Simulation summary

r2SCAN+U predicts that Li₂CrF₆ (P2₁/c) (remark: the magnetic order is undecided) has a maximum local magnetic moment of 1.64 μB, a Js of 0.25 T and an energetic preference for ferromagnetism over the lowest-lying alternative ordering of 0.0 meV per magnetic atom.
r2SCAN+rVV10 predicts that RbBiCo2O5 (Cmc21) has a maximum local magnetic moment of 2.51 μB, a Js of 0.00 T and an energetic preference for ferromagnetism over the lowest-lying alternative ordering of -274 meV per magnetic atom.
r2SCAN gives sodium cuprate(III) (R-3m) a maximum local magnetic moment of 1.00 μB, a Js of 0.00 T and an energetic preference for ferromagnetism over the lowest-lying alternative ordering of -2.1 meV per magnetic atom.
r2SCAN+rVV10 gives Cu₂Cr₅Se₈ (Pm) a maximum local magnetic moment of 3.33 μB, a Js of 0.65 T, a Fermi-level spin polarization magnitude of 100 % and an energetic preference for ferromagnetism over the lowest-lying alternative ordering of 5.5 meV per magnetic atom.